DFT results

MgIrO₄ (space group Pnc2), P on the O site (next to 2 Ir and 1 Mg), 1 in 16 | vdW-DF2 (remark: doubtful: it includes the strain energy of another functional's geometry) | substitution energy 1.9 eV
FeCo2Ga (space group Fm-3m), Ge substituting for Fe, 1 in 8 | r2SCAN+rVV10 | substitution energy 0.7 eV
In₄Ga₄P₃As₅ (space group P3m1), Si on the Ga site (site 3 of 4), 1 in 12 | WC (remark: doubtful: it includes the strain energy of another functional's geometry) | substitution energy 1.1 eV
1T-TiSe₂, As on the Ti site, 1 in 9 | SevenNet-l3i5 (machine-learned potential) (remark: doubtful: it includes the strain energy of another functional's geometry) | substitution energy 3.3 eV